EtOH adsorbed on bare ZrN(100), coverage 0.73 per nm², intact | rev-vdW-DF2 | min. d(O–Zr), adsorbate O to surface Zr 2.41 Å